Computed values

rhombohedral CaYSeS in R3m was studied in DFT (r2SCAN), where its formation enthalpy equals -2.24 eV per atom. tetragonal Zr6MoZn in I4/mmm was studied in DFT (r2SCAN), where its unscreened free-electron (Drude) plasma energy equals 3.51 eV, its minimum unscreened plasma energy over polarizations equals 2.91 eV, its ħω of the lowest plasmon equals 15.95 eV, its localised surface plasmon Q factor (−ε_1/ε_2) for 633 nm light equals 0.24, its total solar absorptance of an opaque surface equals 36 % and its daylight transmission at 10 nm thickness equals 20 %. tetragonal Ba2Rh3AgSn4 in P-4m2 was studied in DFT (r2SCAN), where its volume per atom equals 24.1 A^3/atom. tetragonal V5Fe4Ru in P4/mmm was studied in DFT (r2SCAN), where its V 3d electron count per atom (filled states) equals 3.9, its occupied V 3d band center relative to the Fermi level equals -2.42 eV, its Fe 3d electron count per atom (filled states) equals 6.7, its occupied Fe 3d band center relative to the Fermi level equals -3.02 eV, its Ru 4d electron count per atom (filled states) equals 7.3 and its occupied Ru 4d band center relative to the Fermi level equals -3.51 eV. Within r2SCAN+rVV10, orthorhombic La6ZnSb15 in Imm2 is found to have a Sb 5s electron count per atom (filled states) of 1.7, an occupied Sb 5s band center relative to the Fermi level of -9.06 eV, a Sb 5p electron count per atom (filled states) of 3.4 and an occupied Sb 5p band center relative to the Fermi level of -2.50 eV. monoclinic K2LiUSe4 in P2/m was studied in r2SCAN+rVV10 shifted to the HSE06 gap, where its calculated optical absorption onset relative to E_g equals 0.07 eV, its absorption threshold for vertical transitions at α = 10 μm⁻¹ equals 2.49 eV, its direct optical absorption coefficient α at λ = 589 nm equals 1.5 per μm and its ideal solar cell efficiency for a 0.5 μm thick absorber with direct absorption only equals 22.4 %. triclinic C8H10BaN4O8 in P-1 was studied in r2SCAN+rVV10, where its principal component of the electric field gradient at the barium site equals -9.65 ×10²¹ V/m², its Ba-site field-gradient asymmetry parameter equals 0.30, its size of the Ba NMR quadrupolar coupling C_Q equals 55.1 MHz and its highest-frequency Ba NQR line equals 27.9 MHz. rhombohedral Li2SrMnCl6 in R3 was studied in r2SCAN+U, where its size of the Mn NMR quadrupolar coupling C_Q equals 1.67 MHz and its highest-frequency Mn NQR line equals 0.500 MHz. Within DFT (r2SCAN), Zr4Mn4Si7 in I4/mmm is found to have a calculated density of 5.84 g cm⁻³. monoclinic Sc2Pd2Ge in C2/c was studied in DFT (r2SCAN), where its CIELAB lightness L* equals 76, its a* equals 3, its CIELAB b* equals 7 and its chroma C* equals 7. Within DFT (r2SCAN), tetragonal CoRh2Pt in P4/mmm is found to have a saturation magnetization of 0.73 T and a DOS spin polarization at E_F of -23 %. hexagonal Pd2ZrIn in P63/mmc was studied in DFT (r2SCAN), where its NN Pd–In separation equals 2.70 angstrom and its NN Pd–Zr separation equals 2.88 angstrom. Within hybrid DFT (HSE06), orthorhombic AgZrF5 in Immm is found to have a calculated band gap of 4.96 eV. hexagonal Ta2AuC in P63/mmc was studied in DFT (r2SCAN), where its real part of the dielectric function at 633 nm equals -0.06 and its optical dielectric constant (imaginary part, 633 nm) equals 21. Within DFT (r2SCAN), cubic HfRuZn4 in F-43m is found to have a volume per atom of 14.2 A^3/atom. LaAu2ZnGa in I-4m2 was studied in DFT (r2SCAN), where its volume per atom equals 21.0 A^3/atom.